Simulation summary

TiPt2PdSi4 (Pm), -3% biaxial strain in the (001) plane / LDA / mean density of states in a window of roughly ±0.2 eV centred on EF 0.580 states/eV per atom / strain energy Es 22.51 meV/atom / direction-averaged in-plane stress σip (positive for tension) -8.458 GPa